DFT results

Formula; Space group; Case; Theory; Remark; Result
amorphous Al3O3N; -; reaction Al-N + H2O → Al-OH + H-N of one molecule with one Al-N bond, at one 1.82 Å bond picked as typical, with the attacked Al bonded to 2 O and 2 N, and the leaving N to 4 Al at angles of 106°, 115° and 127° to the bond; rev-vdW-DF2 on r2SCAN+rVV10 geometries; "barely checked against measurements; a learned potential made the glass; other bonds change too; probably about 0.2 eV too low, to judge by coupled cluster on molecules; the search is unsure in glasses with a metal; includes the molecule's move from another atom, where it may react more easily; the attacked bond doesn't fully break"; activation energy relative to the molecule's lowest-energy state next to the bond 1.46 eV
diamond cubic Si; -; Cu on a lattice site; DFT-HSE06; -; "dNN(Cu–Si) at q = -2 2.25 angstrom; Δr(Cu) from the lattice site, q = -2 0.03 angstrom"
aqueous cleavage of the Zn-O bond of Zn(OH)(H2O)2-OSn(OH)3 (a cluster model of an oxide of In, Ga, Zn or Sn, such as IGZO or ITO) by acid hydrolysis with H3O⁺; -; 3 further explicit waters, etchant at 1 mol/L, hydrolysis; LC-ωPBE-D3(BJ)/SMD//B3LYP-D4; "this method missed its lab check; the change with temperature is unreliable; a structure keeps a stray imaginary mode; the metal has fewer neighbors than in many solids, so may react far more easily than its film; the metal may hold too few waters; ωB97M-V's barriers on metals are below measured ones; forms with a further bridge, which can be much lower, were left out"; "base-10 logarithm of the per-bond Eyring rate in s⁻¹ at 80 °C and an etchant concentration of 1 mol L⁻¹ 7.5; base-10 logarithm of the per-bond Eyring rate in s⁻¹ at 160 °C and an etchant concentration of 1 mol L⁻¹ 8.1"
alpha-quartz SiO2; P3221; interstitial Pt, in its lowest form at each charge; DFT-HSE06; "the supercell may bias an open shell's anisotropy; not checked against measurements"; "∂E^f/∂ε_biax, (001) plane, tensile ε > 0, q = +1, EF = VBM -72 meV/%; strain derivative of the defect formation energy for uniaxial stress along [100] (tensile strain positive), charge state +1, EF at the VBM, minimum over defect orientations -50 meV/%; maximum strain derivative of the defect formation energy over orientations, uniaxial tension along [100], charge state +1, Fermi level at the VBM -14 meV/%"
gas-phase reaction La(NEtMe)3 + NH3 → La(NH2)(NEtMe)2 + HNEtMe; -; -; PBE0-D3(BJ); not checked against measurements; "enthalpy change of the reaction at 298 K 1.1 kJ/mol; ΔS_rxn at 298 K and 1 bar 32 J/(mol K)"
interstitial O in amorphous In-Ga-Zn oxide (In:Ga:Zn = 1:3:6); -; at a site where it rests at charge 0 as a peroxide ion, with O bonded to Zn at 1.96 Å, Zn at 1.98 Å, and O bonded to Zn at 2.01 Å, Zn at 2.07 Å; HISS; "a learned potential made the glass; not checked against measurements, and a related check on crystals missed; a single hole may be bound too weakly; one site in one model; includes a lasting rearrangement of the glass"; "charge-state transition level (0/−) under the CBM 1.27 eV; charge-state transition level (0/−) referenced to the VBM 2.36 eV"
Ga in place of one Si atom in the top plane of the Si-terminated Mo3Si(110) surface; -; -; RPBE on rescaled rev-vdW-DF2 geometries; the same calculation in rev-vdW-DF2 missed its lab check on pure metals; "ΔE for host + GaH3(g) → host with Ga in place of one Si + 3/2 H2(g) + Si(s) -0.75 eV; impurity segregation energy, E(this site) − E(same site type 3.2 Å deep) -0.20 eV"
Ti at the Ir(111)/Ti-terminated TiN(111) coincidence interface; -; one solute atom per 1.02 nm², matched at 16:13 surface cells, rotated by 13.9°, TiN strained by 0.8% and 0.8%; DFT-r2SCAN; "this method missed its lab check; an idealized interface, with no sites tried inside the TiN; the conductor would break within itself first"; "Rice-Wang ΔW_sep per solute, solute retained on the cleaved TiN surface (< 0 embrittling) 3.28 eV; W_sep(segregated) − W_sep(clean) per unit area, solute on the TiN fracture surface 0.51 J m-2"
Cl⁻ + SiH2I dissociation channel of isolated SiH2ClI⁻; -; -; ωB97M-V//ωB97X-D3(BJ); not checked against measurements; dissociation energy at 0 K 1.81 eV
monoclinic HfO2; P21/c; Li on Hf's site, charge -1; DFT-r2SCAN; "such values missed their lab check, which had only other elements; the frozen core may make Hf's shifts 10 to 20% too large"; "initial-state Hf 4f BE shift vs. pristine bulk (one atom at 3.2 Å from the defect center, lower-valued of 2 distinct environments there) -0.39 eV; Hf 4f BE shift vs. defect-free bulk in the initial-state approximation (single atom 3.2 Å from the defect centre, higher-valued of 2 environments at this distance) -0.14 eV; initial-state Hf 4f BE shift vs. pristine bulk (one atom at 3.5 Å from the defect center, lower-valued of 2 distinct environments there) -0.35 eV; Hf 4f BE shift vs. defect-free bulk in the initial-state approximation (single atom 3.5 Å from the defect centre, higher-valued of 2 environments at this distance) -0.27 eV; initial-state Hf 4f core-level binding energy shift relative to the pristine crystal for an atom 3.6 Å from the defect center -0.49 eV; initial-state Hf 4f core-level binding energy shift relative to the pristine crystal for an atom 3.7 Å from the defect center -0.08 eV"
bare Cu(111); -; N atom (bonded to H, and to 3 Cu of the surface) of intact adsorbed NH, coverage 1.14 per nm²; RPBE ΔSCF on r2SCAN+rVV10 geometries; -; N 1s core-electron binding energy (CEBE) from EF on a scale anchored to one measured line 396.46 eV
S-doped stepped Rh(211) (one dopant atom on the Rh site 4.5 Å below the surface); -; -; rev-vdW-DF2; "this method missed its lab check on pure metals; run without spin, though it may be magnetic"; energy to replace one rhodium atom with sulfur, using gaseous H2S minus H2 as the source and solid rhodium as the sink 1.09 eV
process BCl2(NCO)(g) + e⁻ → BCl(NCO)(g) + Cl⁺(g) + 2e⁻; -; -; CCSD(T)//ωB97X-D3(BJ); not checked against measurements; 0 K thermochemical threshold energy 17.97 eV
NiSi2; -; densely packed step exposing a triangular microfacet (step B) on the (111) facet, fluorite structure, unreconstructed, terrace ending in a whole Si-Ni-Si layer, one layer high, from the vicinal (110) surface with terraces 4.4 Å wide, third lowest-energy edge termination in PBEsol at midway chemical potentials, whose least coordinated atom is Si with 3 neighbours, with 1 more Si atom per period than the crystal and its terraces would have; LDA on rescaled PBEsol geometries; such dipoles came out smaller than the few measured ones; step-edge dipole p_step per unit cell along the step (positive if the work function drops) -0.183 D
Cl substituting for one Mo atom at a depth of 4.6 Å in Mo(100); -; -; rev-vdW-DF2; this method missed its lab check on pure metals; ΔE for host + HCl(g) → host with Cl replacing one Mo + ½ H2(g) + Mo(s) 3.95 eV
β-Ga2O3; C2/m; Au on Ga's site, charge +2, on the Ga site with 6 O at 1.94 to 2.07 Å, atom: Ga with 6 O at 1.90 to 2.17 Å, 3.2 Å from the defect; r2SCAN ΔSCF; such values missed their lab check, which had only other elements; "Ga 2p core-level shift relative to the same site in the perfect crystal 0.82 eV; Ga 2p core-level binding energy shift relative to the average over Ga sites in the perfect crystal 0.77 eV; initial-state Ga 2p binding-energy shift with respect to the corresponding site in the pristine crystal 0.88 eV; final-state contribution to the Ga 2p core-level shift relative to the same site in the perfect crystal -0.06 eV"
β-Si3N4; -; defect pair of C on the Si site and C on the Si site, charge -4, C1 but nearly Cs symmetry, atom: the defect's C nearest to C, with 1 C and 2 N as neighbours; DFT-r2SCAN; "the structure may be metastable in r2SCAN; further local modes may be missing"; "maximum eigenvalue of the atom's 3×3 on-site Hessian block (all other atoms frozen) 81.5 eV/Å²; middle eigenvalue of the on-site force-constant matrix with all other atoms held fixed 40.7 eV/Å²; lowest eigenvalue of the single-atom Hessian (all other atoms frozen) 10.7 eV/Å²"
germanium-doped β-Ga2O3 (C2/m) at a doping level of 6.3×10²⁰ cm⁻³ (1.67% of the gallium sites); -; periodic array of neutral dopants, site beside 4 O, at the undoped r2SCAN lattice, site symmetry m; DFT-r2SCAN; "not checked against measurements; another form is close in energy, and other methods may prefer it"; "mean NN distance dNN of Ge 1.775 angstrom; shortest Ge nearest-neighbor distance 1.765 angstrom; maximum nearest-neighbour distance of Ge 1.786 angstrom; Ge offset from the regular lattice position 0.01 angstrom; ⟨dNN⟩ of the replaced atom in the pure host 1.847 angstrom; mean stress-free linear lattice strain 0.120 %"
surface reaction CH3F_ads → CH3_ads + F_ads on single-crystal Ir(111); -; -; RPBE//rev-vdW-DF2; not checked against measurements; ΔrE for separately adsorbed species -0.18 eV
gaseous Mg(acac)2(py); -; acac: acetylacetonato, py: pyridine; PBE0-D3(BJ); -; "r_min(Mg–O), centre to ligand 1.981 angstrom; maximum Mg-O distance between the central atom and its ligands 2.014 angstrom; central-atom-to-ligand Mg-N distance 2.200 angstrom; partial charge on the central Mg from IAO population analysis 1.63 e; q_Bader(Mg), central atom 1.77 e"
hydrolysis of the Si–F bond in SiH(SiH3)2–F (a cluster model of halogen-etched silicon) in aqueous solution; -; 3 further explicit waters, in pure water, associative path; PBE0-D3(BJ)/SMD//B3LYP-D4; "this method missed its lab check; the change with temperature is unreliable"; "base-10 logarithm of the per-bond Eyring rate (s⁻¹) in neat water at 80 °C 2.0; base-10 logarithm of the per-bond Eyring rate (s⁻¹) in neat water at 160 °C 2.4"
the third transition state in the aqueous cleavage of the Si-O bond of Si(OH)F2-OSiH3 (a cluster model of SiO2) by F⁻; -; "2 further explicit waters, etchant at 1 mol/L, associative path; at this point: Si-O breaks and 2 H transfers"; ωB97M-V/SMD//B3LYP-D4; -; "Si-O WBO (bond to leaving group) 0.43; q_IAO(central Si) 1.92 e; intrinsic atomic orbital (IAO) charge of the departing oxygen -0.93 e"
CdTe; F-43m, cubic; cleavage along the (111) plane, with a stepped cut in a cell of 9.27 × 9.27 Å at 60°; r2SCAN+rVV10 on r2SCAN geometries; "not checked against measurements; may depend on the slab's thickness"; relaxed work of separation W_sep for the lowest-energy structure found with r2SCAN (both surfaces combined) 0.931 J m-2
wurtzite AlN with Mg on 12.5% of the cation sites and W on 4.17% of the cation sites; -; stress-free, one quasi-random Al40Mg6W2N48 cell; DFT (LDA); -; √(C33^D/ρ) 9.28 km/s
a-In–Ga–Zn–O with cation ratio In:Ga:Zn = 1:3:2; -; "O atom (of a hydroxyl; neighbours Zn at 2.04 Å (which has 4 O), In at 2.13 Å (5 O), Zn at 2.36 Å (5 O); H at 0.971 Å; 0.97 Å from the defect) at interstitial H (charge +1; as a hydroxyl; nearest metals Zn at 2.4 Å, Zn at 2.5 Å, In at 2.6 Å, Zn at 2.7 Å and Zn at 3.0 Å), 1 eV broadening, energy scale calibrated to ZnO's measured peak"; LAK with a full core hole on r2SCAN geometries; "such values missed their lab check; a learned potential made the glass"; "O K-edge absorption threshold (taken at a cross-section of 0.25 Mb) 533.30 eV; O K-edge absorption centroid position in the 528–548 eV window 539.06 eV; E_peak (O K-edge XAS, peak 1 of 2) 535.7 eV; energy of the 2nd of 2 peaks in the O K-edge XANES 546.9 eV"
Hf0.5Zr0.5O2 + 6.25 at.% Y (cation basis), orthorhombic Pbca, antipolar, with 1.56% of O sites empty to balance the dopant charge; -; clamped to the polar phase's (111) plane at +3% biaxial strain, in its own lowest orientation, one quasi-random Hf15Zr15Y2O63 cell; HSE06 on r2SCAN+rVV10 geometries; not checked against measurements; "ΔE_HOMO relative to the polar Pca2_1 film, aligned at the anions -0.04 eV; conduction band minimum relative to that of the polar Pca21 film (aligned at the anions) 0.37 eV"
the gas-phase dissociative ionization e⁻ + SnH3(SH) → SnH3⁺ + SH + 2 e⁻; -; -; B2GP-PLYP-D3(BJ)//ωB97X-D3(BJ); not checked against measurements; 0 K thermochemical threshold energy 10.65 eV
cyclo[CH(SiH3)CHCHCHCH] adsorbate on C54-structured TiSi2(111) with Si termination; -; -; detailed balance with unit sticking on optB88-vdW//rev-vdW-DF2; "the same calculation in rev-vdW-DF2 missed its lab check on binding energies; some starts fell apart, so it may be short-lived"; "log10 k_des(200 °C) in s⁻¹ 10.5; log10 k_des(300 °C) in s⁻¹ 11.6; log10 k_des(400 °C) in s⁻¹ 12.3"
gas-phase reaction WCp2H2 + H2O → WCpH2(OH) + CpH; -; -; PBE0-D3(BJ); not checked against measurements; "enthalpy change of the reaction at 298 K 152.8 kJ/mol; ΔS_rxn at 298 K and 1 bar 56 J/(mol K)"
α-Al2O3 (0001) (hydroxylated, bridging OH: 15.3 nm⁻²); -; Al atom (bonded to Cl, and to O of the surface) of intact adsorbed AlCl, coverage 0.73 per nm²; HSE06 ΔSCF on r2SCAN+rVV10 geometries; "not checked against measurements; partly dissociated, with a bond stretched by over 18%"; core-level Al 2p3/2 binding-energy shift (relative to Al bonded to Cl in gaseous aluminium monochloride) -4.39 eV
the gas-phase reaction Al(CH3CH(CH3)O)(CH3)2 + cyclo[OSiH2OSiH2OSiH2] → Al(OSiH2OSiH2OSiH2OCH(CH3)2)(CH3)2; -; "second reactant: a molecular model of a siloxane ring of three Si; surface modeled: silica"; PW6B95-D3(BJ)//ωB97X-D3(BJ); "not checked against measurements; the new group bends back onto the metal, which a surface may not allow; the bond is only partly broken in the product"; ΔH of reaction at 298 K -126.4 kJ/mol
O-site vacancy in 1:1 In:Zn amorphous oxide (cation atomic ratio); -; 162-atom sample no. 5; HSE06 (relaxed in HSE06) + transition-state theory with r2SCAN prefactors; "a learned potential made the glass; not checked against measurements; the highest saddle's energy is only estimated; corrected for the glass's own relaxation"; "base-10 logarithm of the defect diffusivity in cm²/s at 100 °C in the +2 charge state -17.7; base-10 logarithm of the defect diffusivity in cm²/s at 200 °C in the +2 charge state -14.5; base-10 logarithm of the defect diffusivity in cm²/s at 300 °C in the +2 charge state -12.5; base-10 logarithm of the defect diffusivity in cm²/s at 400 °C in the +2 charge state -11.0"